Relaxed structures from a DFT study of interstitial W in MgZn3Se4 (P-43m)

They can include metastable forms and reference structures, such as a clean host or a free molecule. Learned potentials proposed many of the starting structures, and made any amorphous part.

A periodic cell (Mg6Se24WZn18, charge -1, net moment 3 μB), relaxed in r2SCAN with forces of up to 0.13 eV/Å left:
49
Lattice="-5.7376 -5.7376 5.7376 -5.7376 5.7376 5.7376 -5.7376 0 -11.4751" pbc="T T T"
Se -7.305 1.171 -7.15
Se -9.999 -1.612 -7.105
Mg -5.798 -0.151 -5.675
Zn -9.827 -2.059 -4.459
Se -9.965 -4.566 -4.276
Se -4.289 1.404 -4.298
Se -7.314 -1.517 -4.176
Se -10.042 1.327 -4.168
Zn -11.512 -3.257 -2.858
W -11.503 -0.643 -2.869
Zn -2.873 -0.004 -2.869
Zn -11.482 2.791 -2.861
Zn -5.813 -2.813 -2.783
Zn -8.362 0.15 -2.771
Se -7.253 -4.332 -1.488
Se -4.287 -1.426 -1.453
Se -12.934 1.353 -1.538
Se -7.048 1.633 -1.396
Se -10.026 4.18 -1.427
Zn -13.177 -2.054 -1.266
Se -9.658 -1.056 -1.066
Zn -8.581 -2.956 0.038
Mg -5.755 -0.001 0.041
Zn -8.605 2.866 0.043
Mg -11.543 0.1 0.202
Se -12.981 -1.608 1.369
Se -7.2 4.313 1.45
Se -7.231 -1.46 1.512
Se -4.23 1.404 1.495
Se -10.031 1.584 1.58
Zn -11.415 -2.801 2.766
Zn -5.678 2.923 2.777
Zn -14.309 -0.199 2.863
Zn -2.92 -0.207 2.89
Zn -8.613 0.051 2.872
Zn -5.812 -2.804 2.958
Se -9.999 -1.461 4.221
Se -7.193 1.588 4.159
Se -7.201 -4.33 4.295
Mg -5.684 0.104 5.538
Zn -8.651 -2.96 5.696
Mg -11.463 0.002 5.702
Zn -8.619 2.867 5.698
Mg -5.705 5.596 5.689
Se -7.588 -1.047 6.787
Se -10.163 1.625 7.143
Se -7.202 4.177 7.178
Zn -8.836 0.148 8.532
Se -9.934 -1.508 9.922

A periodic cell (Mg12Se48WZn36, charge +2, net moment 2 μB), relaxed in r2SCAN:
97
Lattice="5.7376 11.4751 5.7376 5.7376 5.7376 -11.4751 -5.7376 11.4751 -5.7376" pbc="T T T"
Zn 2.809 16.995 -14.239
Se 1.413 15.671 -12.9
Zn 2.834 20.144 -11.454
Zn 2.88 14.313 -11.437
Mg -0.01 17.204 -11.441
Mg 5.725 22.989 -11.444
Se 4.303 9.989 -10.059
Se 1.446 12.934 -9.995
Se -1.464 15.706 -9.986
Se 4.264 15.751 -10.012
Se 1.48 18.685 -10.021
Se 7.194 18.671 -10.012
Se 4.28 21.479 -10.009
Zn 2.924 11.481 -8.68
Zn 5.689 25.777 -8.65
Zn 5.73 8.656 -8.579
Zn 8.564 11.468 -8.579
Zn 5.732 14.336 -8.612
Zn 0.023 14.354 -8.573
Zn 2.889 17.239 -8.609
Zn 0.006 20.077 -8.606
Zn 5.736 20.07 -8.602
Zn 2.861 22.938 -8.613
Zn 8.601 22.935 -8.603
Se 1.601 9.892 -7.36
Se 4.315 7.163 -7.241
Se 7.182 10.02 -7.19
Se 4.242 12.945 -7.209
Se 7.203 15.723 -7.228
Se 1.469 15.758 -7.212
Se 4.27 18.684 -7.199
Se 1.46 21.48 -7.215
Se 7.208 21.474 -7.21
Se 4.265 24.402 -7.214
Se -1.469 12.925 -7.034
Mg 0.171 11.26 -5.92
Zn -3.046 14.532 -5.921
Zn 2.931 8.561 -5.769
Zn 8.604 14.335 -5.758
Zn 2.838 14.354 -5.765
Mg 5.719 17.167 -5.761
Zn 8.601 20.061 -5.755
Zn 2.87 25.804 -5.75
Mg 5.71 11.499 -5.713
Mg -0.009 17.176 -5.732
Zn 2.845 20.079 -5.75
Mg 5.73 22.936 -5.748
Se -1.392 10.038 -4.36
Se 1.477 7.226 -4.308
Se 4.249 9.997 -4.27
Se 1.292 12.914 -4.272
Se 7.216 12.944 -4.277
Se -4.209 13.015 -4.314
Se 4.238 15.707 -4.276
Se 10.013 15.745 -4.293
Se 7.209 18.632 -4.316
Se 1.447 18.669 -4.284
Se 4.257 21.48 -4.27
W -1.528 12.874 -4.212
Se -1.495 15.622 -4.238
Zn 5.739 20.034 -2.954
Zn 2.912 5.794 -2.927
Zn 0.052 8.6 -2.853
Zn 5.741 14.328 -2.878
Zn 8.601 17.194 -2.885
Zn 2.922 17.271 -2.913
Zn -0.022 20.071 -2.896
Zn 2.856 22.908 -2.853
Zn 2.848 11.433 -2.85
Zn 0.191 14.513 -2.684
Se 1.387 4.372 -1.605
Se -1.479 7.238 -1.5
Se 4.282 7.19 -1.459
Se 4.241 12.932 -1.494
Se -1.426 13.022 -1.509
Se 7.209 15.729 -1.476
Se -1.473 18.66 -1.492
Se 4.304 18.698 -1.48
Se 1.447 21.468 -1.483
Se 1.472 9.987 -1.45
Se 1.587 15.855 -1.385
Zn 2.838 20.061 -0.068
Mg -0.023 5.78 -0.021
Zn 2.889 8.586 0.013
Mg 0.01 11.457 -0.002
Mg 5.739 11.48 -0.012
Zn 2.904 14.31 0.041
Mg 5.747 17.2 -0.013
Mg 0.004 22.942 -0.019
Se 1.472 7.187 1.464
Se 4.27 10.008 1.453
Se 7.232 12.927 1.482
Se 4.273 15.748 1.462
Se 1.499 18.702 1.469
Zn 5.696 14.297 2.818
Zn 2.861 11.459 2.861
Se 4.271 12.928 4.26

A periodic cell (Mg12Se48WZn36, charge -2, net moment 2 μB), relaxed in r2SCAN with forces of up to 0.14 eV/Å left:
97
Lattice="5.7376 11.4751 5.7376 5.7376 5.7376 -11.4751 -5.7376 11.4751 -5.7376" pbc="T T T"
Mg 0.054 17.292 -17.12
Zn 2.722 17.244 -14.358
Zn 0.049 14.409 -14.303
Se 4.208 13.004 -12.86
Se 1.515 15.699 -12.882
Se 4.26 18.671 -12.948
Se 4.233 24.415 -12.93
Mg 0.042 17.268 -11.595
Zn 2.906 8.638 -11.484
Mg 5.688 17.179 -11.476
Zn 2.883 20.082 -11.517
Se -1.845 16.131 -10.35
Zn 1.656 15.223 -10.252
Se 1.56 12.707 -10.058
Se 4.356 9.994 -10.048
Se 7.189 12.939 -10.008
Se 4.22 15.749 -10.001
Se 4.262 21.487 -10.022
Se 7.2 24.411 -9.991
Se 1.415 18.729 -9.922
Zn 5.812 8.534 -8.7
Zn 5.825 20.144 -8.655
Zn 2.891 5.759 -8.591
Zn 2.94 11.373 -8.617
Zn 0.005 13.947 -8.596
Zn 5.705 14.384 -8.635
W 0.004 16.484 -8.603
Zn 8.611 17.248 -8.587
Zn 3.067 17.344 -8.596
Zn 2.9 22.981 -8.603
Se 4.276 7.28 -7.251
Se 7.282 21.501 -7.263
Se 1.473 9.993 -7.209
Se 7.205 10 -7.208
Se -1.565 12.708 -7.155
Se 4.284 12.931 -7.223
Se 7.202 15.758 -7.204
Se 4.381 18.831 -7.186
Se 1.487 21.543 -7.182
Se 4.296 24.423 -7.201
Zn -1.677 15.233 -6.979
Se 1.853 16.145 -6.851
Zn 2.871 8.612 -5.764
Mg 5.765 11.485 -5.762
Mg 5.755 22.882 -5.778
Mg 0.003 5.753 -5.745
Zn -2.891 8.622 -5.711
Mg -0.017 11.405 -5.7
Zn 2.918 14.272 -5.7
Zn 8.617 14.377 -5.722
Mg 5.736 17.231 -5.738
Zn 2.85 20.079 -5.728
Mg -0.064 17.266 -5.637
Se 1.343 7.374 -4.317
Se 4.24 10.074 -4.303
Se 7.214 12.948 -4.272
Se -4.165 13.014 -4.339
Se 1.434 12.951 -4.269
Se -1.521 15.717 -4.305
Se 10.014 15.759 -4.257
Se 7.225 18.691 -4.282
Se 4.262 21.452 -4.286
Se -1.529 10.019 -4.225
Se 4.291 15.747 -4.248
Se 1.44 18.75 -4.225
Zn 0.042 2.917 -2.857
Zn 2.636 5.882 -2.912
Zn 5.727 8.768 -2.874
Zn 2.819 11.48 -2.864
Zn 5.733 14.339 -2.875
Zn -0.062 14.389 -2.893
Zn -2.858 17.184 -2.902
Zn 2.85 17.227 -2.882
Zn 5.742 20.073 -2.874
Zn 2.82 22.846 -2.872
Zn -2.74 5.821 -2.84
Zn -0.162 8.572 -2.799
Zn -0.044 20.096 -2.823
Se 4.297 7.255 -1.562
Se 1.532 4.273 -1.482
Se 1.444 9.997 -1.478
Se 4.254 12.939 -1.484
Se 7.178 15.744 -1.505
Se 1.457 15.751 -1.48
Se 4.249 18.691 -1.473
Se 1.398 21.467 -1.428
Mg 0.004 5.771 -0.107
Zn 2.819 8.613 0.011
Mg 5.707 11.49 0.014
Zn 8.544 14.281 -0.042
Zn 2.864 14.355 -0.015
Mg 0.003 17.234 -0.002
Se 1.469 12.928 1.43
Se 4.28 15.736 1.441
Se 4.244 10.006 1.466
Se 7.196 12.918 1.478
Se 4.301 12.95 4.267

A periodic cell (Mg12Se48WZn36, charge +1, net moment 1 μB), relaxed in r2SCAN:
97
Lattice="5.7376 11.4751 5.7376 5.7376 5.7376 -11.4751 -5.7376 11.4751 -5.7376" pbc="T T T"
Se 1.458 18.685 -15.737
Zn 2.849 17.204 -14.346
Zn 2.905 22.932 -14.305
Se 1.446 15.731 -12.959
Se 4.227 18.674 -12.913
Se 4.261 24.434 -12.917
Mg 5.734 5.735 -11.468
Zn 2.904 8.642 -11.467
Zn 2.81 14.281 -11.525
Mg -0.006 17.175 -11.462
Mg 5.728 17.203 -11.478
Zn 2.858 20.112 -11.473
Mg 5.735 22.937 -11.468
Se 4.221 15.701 -10.073
Se 4.282 10.038 -9.974
Se 1.439 12.912 -10.032
Se -1.473 15.722 -9.987
Se 1.414 18.728 -10.016
Se 4.278 21.456 -9.984
Se 7.194 24.402 -10.004
Zn 5.867 14.307 -8.717
Zn 2.844 17.343 -8.733
Zn 2.911 5.72 -8.553
Zn -0.011 8.645 -8.551
Zn 5.733 8.603 -8.593
Zn 2.831 11.491 -8.613
Zn 0.011 14.301 -8.616
Zn 8.569 17.24 -8.596
Zn 5.756 20.043 -8.602
Zn 2.868 22.927 -8.598
Zn 8.591 22.931 -8.611
Zn 5.721 25.8 -8.616
W 4.262 15.733 -7.258
Se 4.292 7.206 -7.167
Se 1.471 10.033 -7.165
Se 7.187 10.028 -7.192
Se -1.475 12.939 -7.202
Se 4.175 13.011 -7.159
Se 1.539 15.652 -7.166
Se 9.996 18.678 -7.195
Se 1.475 21.471 -7.178
Se 7.199 21.46 -7.203
Se 4.249 24.412 -7.209
Se 7.147 15.813 -7.117
Se 4.327 18.621 -7.119
Mg 5.703 22.919 -5.756
Zn 2.861 8.595 -5.723
Mg -0.049 11.452 -5.721
Mg 5.705 11.502 -5.737
Zn -2.882 14.334 -5.739
Zn 8.589 14.332 -5.703
Mg 0.028 17.181 -5.742
Zn 2.849 20.058 -5.7
Mg 5.899 17.381 -5.579
Zn 2.67 14.143 -5.539
Se 4.265 15.742 -4.433
Se 1.467 7.193 -4.268
Se -1.498 9.976 -4.259
Se 4.264 10.011 -4.259
Se 7.203 12.919 -4.268
Se -1.469 15.737 -4.269
Se 9.999 15.743 -4.266
Se 1.434 18.683 -4.263
Se 4.258 21.467 -4.257
Se 1.353 12.839 -4.102
Se 7.311 18.784 -4.137
Zn 2.858 5.722 -2.863
Zn -0.006 8.588 -2.877
Zn 5.749 14.346 -2.917
Zn 2.873 17.226 -2.923
Zn 2.855 22.944 -2.867
Zn 5.707 8.634 -2.821
Zn 2.897 11.421 -2.788
Zn -0.06 14.381 -2.785
Zn -0.016 20.099 -2.848
Se 1.458 4.257 -1.468
Se -1.476 7.183 -1.484
Se 4.276 7.181 -1.453
Se 4.286 12.968 -1.485
Se 7.188 15.736 -1.479
Se 1.491 15.766 -1.485
Se 4.264 18.658 -1.481
Se 1.466 21.478 -1.459
Se 1.46 9.966 -1.439
Mg -0.009 5.729 -0.011
Zn 2.906 8.611 0.009
Mg 5.728 11.48 0.007
Zn 8.589 14.332 0.004
Zn 2.872 14.351 -0.014
Mg 5.731 17.201 0.004
Zn 2.852 20.054 -0.003
Se 1.462 12.941 1.444
Se 1.518 7.162 1.457
Se 4.249 10.027 1.499
Se 7.198 12.937 1.473
Se 4.261 15.733 1.468
Zn 5.726 14.331 2.865

A periodic cell (Mg12Se48WZn36, charge +3, net moment 3 μB), relaxed in r2SCAN:
97
Lattice="5.7376 11.4751 5.7376 5.7376 5.7376 -11.4751 -5.7376 11.4751 -5.7376" pbc="T T T"
Zn 2.678 17.007 -14.149
Se 1.355 15.625 -12.832
Mg 5.696 11.541 -11.485
Zn 2.885 14.303 -11.39
Mg -0.042 17.204 -11.402
Zn 2.812 20.158 -11.421
Mg 5.724 23.011 -11.419
Se 4.295 9.987 -10.053
Se 1.442 12.911 -9.971
Se -1.508 15.706 -9.962
Se 4.265 15.759 -9.995
Se 1.471 18.69 -10.008
Se 7.19 18.683 -10.006
Se 4.283 21.478 -10.005
Zn 2.935 11.482 -8.648
Zn 0.045 14.387 -8.598
Zn 5.745 14.357 -8.591
Zn 8.586 17.205 -8.599
Zn 2.902 17.263 -8.598
Zn 5.735 20.072 -8.589
Zn 2.849 22.933 -8.609
Zn 8.591 22.936 -8.601
Zn 5.658 25.766 -8.634
Zn 5.694 8.67 -8.547
Zn 8.537 11.523 -8.534
Se 1.601 9.87 -7.354
Se 4.302 7.155 -7.23
Se 7.181 10.023 -7.184
Se 4.248 12.954 -7.196
Se 7.202 15.739 -7.203
Se 1.472 15.777 -7.217
Se 4.269 18.699 -7.18
Se 9.998 18.677 -7.202
Se 1.458 21.485 -7.201
Se 7.201 21.485 -7.208
Se 4.241 24.392 -7.204
Se -1.467 12.926 -7.043
Mg 0.207 11.267 -5.948
Zn -3.06 14.526 -5.944
Zn 2.927 8.559 -5.752
Zn 2.857 14.394 -5.787
Mg 11.454 17.197 -5.757
Zn 8.579 20.068 -5.752
Mg 5.716 11.509 -5.703
Zn 8.595 14.344 -5.747
Mg 0.012 17.212 -5.749
Mg 5.707 17.175 -5.743
Zn 2.84 20.087 -5.736
Mg 5.723 22.937 -5.746
Se 1.444 7.244 -4.3
Se 4.25 10.003 -4.271
Se -1.46 10.178 -4.275
W -1.471 12.942 -4.27
Se 1.295 12.932 -4.277
Se -4.175 12.954 -4.256
Se 7.216 12.95 -4.266
Se -1.494 15.648 -4.251
Se 4.228 15.716 -4.253
Se 10.004 15.747 -4.277
Se 7.2 18.639 -4.305
Se 1.45 18.675 -4.264
Se 4.259 21.484 -4.259
Zn 2.883 5.814 -2.909
Zn 5.744 14.333 -2.875
Zn 8.584 17.192 -2.882
Zn 2.912 17.279 -2.889
Zn 5.724 20.024 -2.945
Zn -0.023 20.081 -2.895
Zn 2.811 22.886 -2.885
Zn 0.048 8.615 -2.828
Zn 5.741 8.617 -2.848
Zn 2.871 11.415 -2.827
Zn 0.197 14.53 -2.681
Se 1.358 4.372 -1.588
Se -1.49 12.957 -1.562
Se 4.266 7.203 -1.453
Se -1.499 7.257 -1.501
Se 4.238 12.945 -1.494
Se 7.196 15.737 -1.472
Se -1.462 18.678 -1.477
Se 1.435 21.478 -1.471
Se 1.476 9.996 -1.438
Se 1.57 15.856 -1.359
Se 4.286 18.72 -1.446
Zn 2.907 8.609 0.037
Mg 0.016 11.455 0.011
Mg 5.731 11.487 -0.009
Zn 8.588 14.335 -0.018
Mg 5.737 17.202 -0.01
Zn 2.826 20.096 -0.049
Zn 2.907 14.309 0.051
Se 1.47 7.205 1.466
Se 4.271 10.03 1.476
Se 7.219 12.94 1.485
Se 4.264 15.757 1.467
Se 1.504 18.729 1.485
Zn 5.678 14.298 2.819

A periodic cell (Mg12Se48WZn36, net moment 4 μB), relaxed in r2SCAN with forces of up to 0.15 eV/Å left:
97
Lattice="5.7376 11.4751 5.7376 5.7376 5.7376 -11.4751 -5.7376 11.4751 -5.7376" pbc="T T T"
Mg 0.057 17.294 -17.122
Zn 2.767 17.302 -14.404
Se 1.491 15.73 -12.962
Se 4.286 12.95 -12.904
Se 4.255 24.39 -12.943
Mg 0.016 17.271 -11.633
Zn 2.906 8.63 -11.48
Mg 0.026 11.471 -11.487
Zn 2.878 14.381 -11.459
Zn 2.882 20.082 -11.517
Se -1.76 16.002 -10.357
Se 4.3 10.032 -10.028
Se 1.493 12.941 -10.01
Se 7.205 12.933 -9.988
Se 4.303 15.763 -10.005
Se 1.441 18.622 -9.97
Se 4.268 21.462 -10.019
Zn 5.798 8.557 -8.711
Zn 2.894 11.459 -8.627
Zn 5.756 14.363 -8.589
Zn 8.629 17.248 -8.579
Zn 3.037 17.294 -8.588
Zn 5.808 20.133 -8.627
Zn 2.879 22.943 -8.636
Zn 5.75 25.829 -8.634
Zn -0.11 13.998 -8.528
W -0.276 16.56 -8.376
Se 4.263 7.27 -7.277
Se 1.49 10.008 -7.237
Se 7.199 9.985 -7.215
Se 4.272 12.952 -7.213
Se 7.224 15.756 -7.206
Se 4.374 18.767 -7.2
Se 1.491 21.493 -7.208
Se 7.256 21.513 -7.216
Se 4.294 24.395 -7.239
Se -1.554 12.649 -7.15
Se 1.75 16.041 -6.937
Zn -1.853 15.077 -6.756
Zn 2.889 8.622 -5.784
Mg 5.755 11.475 -5.76
Zn 2.907 20.1 -5.751
Mg 0.019 5.739 -5.743
Zn -2.871 8.61 -5.738
Mg 0.025 11.37 -5.68
Zn 8.616 14.342 -5.741
Mg 5.757 17.217 -5.732
Zn 2.929 14.273 -5.649
Mg 0.011 17.351 -5.519
Se 1.385 7.344 -4.316
Se 4.274 10.019 -4.287
Se 1.455 12.922 -4.26
Se 7.21 12.94 -4.28
Se -4.163 13.054 -4.343
Se -1.468 15.726 -4.303
Se 10.013 15.743 -4.285
Se 7.233 18.688 -4.284
Se 4.3 21.472 -4.29
Se -1.528 10.011 -4.226
Se 4.292 15.755 -4.248
Se 1.532 18.798 -4.184
Zn 0.018 2.867 -2.88
Zn -2.824 5.766 -2.871
Zn 2.675 5.863 -2.937
Zn 5.757 8.671 -2.879
Zn 2.87 11.464 -2.862
Zn 5.741 14.335 -2.883
Zn -0.017 14.36 -2.886
Zn -2.858 17.168 -2.88
Zn 8.62 17.206 -2.88
Zn 5.756 20.067 -2.882
Zn 2.798 22.817 -2.909
Zn -0.07 8.653 -2.838
Zn 2.888 17.231 -2.848
Zn -0.024 20.096 -2.799
Se 1.513 4.275 -1.523
Se 4.276 7.28 -1.46
Se 1.464 10.016 -1.457
Se -1.475 12.938 -1.481
Se 4.27 12.938 -1.48
Se 1.478 15.745 -1.484
Se 7.188 15.737 -1.506
Se 4.289 18.696 -1.46
Se 1.416 21.474 -1.416
Zn 8.519 14.22 -0.104
Mg 0.056 5.713 -0.022
Mg 0.01 11.511 -0.005
Mg 5.72 11.458 -0.013
Zn 2.882 14.354 -0.013
Mg 0.007 17.2 -0.007
Zn 2.803 8.672 0.086
Se 4.272 10.016 1.496
Se 7.198 12.901 1.462
Se 1.498 12.956 1.464
Se 4.289 15.749 1.459
Se 1.477 18.666 1.463
Se 4.303 12.956 4.28

A periodic cell (Mg12Se48WZn36, net moment 4 μB), relaxed in r2SCAN:
97
Lattice="5.7376 11.4751 5.7376 5.7376 5.7376 -11.4751 -5.7376 11.4751 -5.7376" pbc="T T T"
Se 1.454 18.635 -15.675
Zn 0.006 14.373 -14.354
Zn 2.863 11.517 -14.341
Zn 2.883 17.206 -14.323
Se 1.482 15.763 -12.956
Se 4.253 24.459 -12.948
Mg 5.724 5.764 -11.478
Zn 2.846 8.647 -11.462
Mg -0.011 11.498 -11.479
Zn 2.853 14.366 -11.483
Mg 0.067 17.343 -11.55
Mg 5.706 17.272 -11.469
Zn 2.856 20.107 -11.511
Mg 5.683 11.589 -11.415
Se -1.142 15.468 -10.408
Se 4.273 21.485 -10.059
Se 4.262 10.028 -9.998
Se 1.533 12.898 -10.017
Se 4.25 15.777 -10.022
Se 7.181 18.727 -10.015
Se 1.467 18.756 -9.993
Zn 2.872 22.947 -8.691
Zn 2.861 5.768 -8.618
Zn 5.728 8.63 -8.618
Zn 2.895 11.469 -8.595
Zn 8.592 11.522 -8.607
Zn 0.122 14.306 -8.605
Zn 5.704 14.369 -8.619
Zn 8.511 17.22 -8.596
Zn 2.869 17.254 -8.625
Zn 5.727 20.126 -8.606
W -2.645 15.083 -8.41
Se 4.288 24.355 -7.317
Se 4.239 7.262 -7.217
Se 1.45 10.041 -7.239
Se 7.192 10.042 -7.227
Se -1.458 12.869 -7.182
Se 4.251 12.983 -7.21
Se 7.15 15.747 -7.197
Se 1.478 15.788 -7.215
Se 9.887 18.626 -7.181
Se 4.257 18.719 -7.217
Se 7.203 21.515 -7.211
Se 1.502 21.567 -7.201
Zn 2.877 8.713 -5.763
Mg 5.742 11.534 -5.768
Mg -0.106 17.241 -5.84
Mg 0.042 5.784 -5.692
Mg 0.056 11.463 -5.683
Zn 2.875 14.4 -5.739
Zn 8.594 14.385 -5.737
Mg 5.719 17.254 -5.742
Zn 2.833 20.088 -5.747
Zn -2.86 14.292 -5.612
Se 1.429 7.403 -4.31
Se -1.498 10.04 -4.287
Se 4.273 10.103 -4.29
Se 1.478 13.002 -4.267
Se 7.191 12.985 -4.284
Se -1.477 15.782 -4.257
Se 4.257 15.791 -4.27
Se 9.998 15.771 -4.267
Se 1.412 18.676 -4.318
Se 7.185 18.711 -4.267
Se 4.257 21.48 -4.289
Zn 2.884 6.054 -2.87
Zn -0.027 8.708 -2.861
Zn 5.769 8.752 -2.88
Zn 2.872 11.536 -2.86
Zn 0.007 14.393 -2.865
Zn 5.722 14.386 -2.884
Zn 2.833 17.258 -2.891
Zn -0.017 20.093 -2.898
Zn 5.706 20.087 -2.863
Zn 2.852 22.895 -2.872
Se -1.47 7.259 -1.489
Se 1.445 10.101 -1.463
Se -1.471 12.984 -1.488
Se 4.274 12.992 -1.461
Se 1.462 15.787 -1.472
Se 7.188 15.779 -1.484
Se 4.261 18.675 -1.465
Se 1.438 21.481 -1.471
Se 4.309 7.473 -1.426
Se 1.092 3.982 -1.156
Zn 8.603 14.284 -0.176
Zn 2.861 8.758 0.034
Mg 5.738 11.523 0.004
Zn 2.851 14.38 -0.012
Mg -0.008 17.255 -0.012
Zn 2.865 20.088 -0.018
Se 1.484 7.282 1.464
Se 4.269 10.1 1.511
Se 7.228 13.006 1.496
Se 4.247 15.782 1.454
Se 1.469 18.707 1.457
Zn 5.553 14.285 2.866

A periodic cell (Mg12Se48WZn36, net moment 4 μB), relaxed in r2SCAN:
97
Lattice="5.7376 11.4751 5.7376 5.7376 5.7376 -11.4751 -5.7376 11.4751 -5.7376" pbc="T T T"
Se 1.436 18.705 -15.745
Zn -0.02 14.38 -14.356
Zn 2.837 17.237 -14.355
Se 4.228 18.734 -12.96
Se 4.247 24.461 -12.95
Se 1.443 15.773 -12.949
Zn 2.87 14.29 -11.63
Mg 5.711 5.775 -11.487
Mg -0.001 11.524 -11.47
Mg 5.722 11.495 -11.487
Zn 2.879 20.209 -11.522
Mg 0.024 17.259 -11.441
Se 4.589 15.475 -10.374
Se 1.385 18.923 -10.09
Se 4.251 10.006 -10.036
Se 1.481 13.007 -9.986
Se -1.484 15.784 -10.011
Se 7.196 18.764 -9.988
Se 4.27 21.578 -10.027
Se 7.184 24.46 -10.026
Zn 2.792 17.57 -8.661
Zn 5.704 8.615 -8.61
Zn 2.846 11.43 -8.627
Zn -0.171 14.281 -8.602
Zn 5.874 14.29 -8.599
Zn 5.758 20.227 -8.602
Zn 2.877 23.015 -8.597
W 3.137 15.156 -8.33
Se 4.255 7.202 -7.217
Se 1.436 10.006 -7.219
Se 7.177 10.053 -7.25
Se -1.587 12.885 -7.186
Se 4.281 12.862 -7.193
Se 7.218 15.78 -7.208
Se 4.282 18.935 -7.185
Se 1.447 21.58 -7.198
Se 7.238 21.572 -7.202
Se 4.271 24.47 -7.191
Se 1.088 15.458 -6.875
Mg 5.612 17.237 -5.861
Mg -0.009 5.781 -5.751
Zn 2.862 8.615 -5.767
Zn 8.566 20.087 -5.752
Zn 2.852 2.917 -5.74
Mg -0.021 11.49 -5.743
Mg 5.789 11.467 -5.682
Zn -2.905 14.368 -5.734
Zn 8.612 14.391 -5.727
Mg -0.066 17.331 -5.671
Zn 2.865 20.229 -5.706
Zn 2.878 14.281 -5.598
Se 1.469 7.234 -4.283
Se -1.492 10.028 -4.272
Se 4.224 10.05 -4.292
Se 7.207 13.002 -4.257
Se -1.491 15.758 -4.268
Se 4.261 15.781 -4.258
Se 9.996 15.789 -4.27
Se 7.138 18.669 -4.335
Se 1.482 18.758 -4.275
Se 1.447 12.892 -4.199
Se 4.27 21.568 -4.232
Zn -0.017 2.902 -2.886
Zn 2.859 5.777 -2.862
Zn 0.007 8.646 -2.887
Zn 5.697 8.734 -2.857
Zn -0.018 14.368 -2.887
Zn 5.735 14.4 -2.858
Zn -2.844 17.209 -2.863
Zn 2.843 17.246 -2.88
Zn 8.567 17.261 -2.908
Zn -0.034 20.108 -2.887
Zn 5.722 20.083 -2.904
Zn 2.779 22.947 -2.864
Zn 2.877 11.472 -2.84
Se -1.452 7.157 -1.576
Se 1.455 4.294 -1.482
Se 4.267 7.264 -1.493
Se 1.475 10.028 -1.475
Se 4.261 12.987 -1.483
Se 1.447 15.777 -1.492
Se 7.202 15.792 -1.473
Se 4.25 18.71 -1.484
Se 1.41 21.484 -1.465
Mg 0.056 11.605 -0.064
Zn 2.856 8.63 -0.007
Mg 5.704 11.537 0.005
Zn 2.851 14.376 -0.033
Mg -0.001 17.271 -0.034
Zn 2.852 20.108 -0.016
Se 1.533 7.157 1.45
Se 4.266 15.756 1.419
Se 4.246 10.043 1.454
Se 7.187 12.984 1.456
Zn 2.854 11.515 2.849
Zn 2.867 17.225 2.788
Se 4.252 12.979 4.252

A periodic cell (Mg6Se24WZn18, charge +1, net moment 1 μB), relaxed in r2SCAN with forces of up to 0.41 eV/Å left:
49
Lattice="-5.7376 -5.7376 5.7376 -5.7376 5.7376 5.7376 -5.7376 0 -11.4751" pbc="T T T"
Se -7.195 -1.417 -9.975
Se -7.458 1.368 -7.111
Mg -5.456 0.323 -6.037
Zn -8.665 -2.801 -5.866
Mg -11.469 -5.66 -5.711
Mg -11.466 -0.042 -5.697
Zn -8.72 2.913 -5.69
Se -6.529 -1.42 -4.428
Se -10.129 1.55 -4.238
Se -4.247 1.436 -4.134
Se -10.083 -4.312 -3.986
W -8.334 -2.364 -3.366
Zn -8.633 0.142 -2.97
Zn -2.838 -0.074 -2.784
Zn -11.582 2.897 -2.799
Zn -5.766 2.877 -2.844
Zn -11.798 -2.987 -2.748
Se -7.345 -4.175 -1.576
Se -13.025 1.428 -1.486
Se -7.245 1.49 -1.465
Se -10.093 -1.735 -1.43
Se -4.19 -1.523 -1.36
Se -9.971 4.184 -1.446
Mg -11.45 0.026 -0.075
Mg -5.761 -0.008 -0.049
Zn -8.579 2.851 0.079
Zn -8.656 -2.872 0.216
Se -12.894 -1.493 1.394
Se -4.335 1.479 1.444
Se -7.173 -1.478 1.472
Se -9.912 1.338 1.472
Se -7.198 4.297 1.475
Zn -5.777 -2.946 2.837
Zn -14.336 -0.224 2.84
Zn -2.993 -0.047 2.798
Zn -8.533 -0.061 2.925
Zn -11.205 2.752 2.945
Zn -5.752 2.87 2.888
Se -4.373 -1.494 4.199
Se -7.24 -4.252 4.303
Se -10.045 -1.446 4.267
Se -7.176 1.447 4.299
Se -4.322 4.307 4.292
Zn -8.672 -2.857 5.745
Mg -11.509 0.036 5.703
Zn -8.516 2.828 5.811
Se -7.244 -1.505 7.22
Se -10.023 1.449 7.178
Zn -8.665 -0.045 8.575

A periodic cell (Mg6Se24WZn18, charge +1, net moment 1 μB), relaxed in r2SCAN with forces of up to 0.20 eV/Å left:
49
Lattice="-5.7376 -5.7376 5.7376 -5.7376 5.7376 5.7376 -5.7376 0 -11.4751" pbc="T T T"
Se -7.491 1.224 -6.971
Mg -11.463 -5.707 -5.743
Mg -5.753 -0.043 -5.701
Zn -8.798 -2.817 -5.528
Se -7.184 -1.543 -4.237
Se -4.319 1.462 -4.245
Se -10.139 -4.257 -4.119
Se -10.235 1.227 -3.971
Zn -2.894 -0.018 -2.881
Zn -8.362 0.078 -2.855
Zn -11.498 3.036 -2.828
Zn -11.766 -3.158 -2.589
W -11.717 -0.589 -2.641
Se -7.225 -4.26 -1.464
Se -4.265 -1.452 -1.456
Se -12.89 1.461 -1.517
Se -7.111 1.551 -1.424
Se -9.993 4.292 -1.423
Se -9.741 -1.264 -1.283
Zn -13.381 -1.92 -1.001
Mg -5.726 -0.005 0.019
Zn -8.614 2.86 0.005
Zn -8.55 -2.984 0.127
Mg -11.545 -0.044 0.26
Se -7.236 4.303 1.433
Se -13.099 -1.551 1.519
Se -7.205 -1.459 1.485
Se -10 1.497 1.51
Se -4.267 1.456 1.499
Zn -11.466 -2.793 2.85
Zn -2.882 -0.096 2.834
Zn -5.753 2.933 2.792
Zn -5.802 -2.906 2.853
Zn -14.366 0.007 2.899
Zn -8.582 0.019 2.868
Zn -11.445 2.861 2.935
Se -4.266 -1.591 4.234
Se -10.002 -1.431 4.246
Se -7.191 1.542 4.191
Se -4.324 4.286 4.249
Se -7.228 -4.298 4.251
Mg -5.608 0.125 5.523
Zn -8.735 -2.996 5.631
Mg -11.491 0.004 5.716
Zn -8.582 2.88 5.698
Se -7.345 -1.256 6.87
Se -10.052 1.538 7.136
Se -7.199 4.28 7.152
Zn -8.827 0.036 8.557
